crystal  symmetry  system  method  remark  A_iso(⁸⁹Y) [MHz]  Y-89 axial HFCC b (A∥ = a_iso + 2b) [MHz]
cubic Y2O3  Ia-3  nearest-neighbor Al_Y–Ca_Y pair, charge 0, spin 1/2, on the Y site with 6 O at a mean 2.28 Å and the Y site with 6 O at a mean 2.28 Å, about C1 symmetry, nucleus: Y with 6 O at 2.24 to 2.35 Å, 5.0 Å from the atom with the most spin  r2SCAN on HSE06 geometries  a lower, rearranged state exists; the isotropic part lacks core polarization  -0.55  -0.60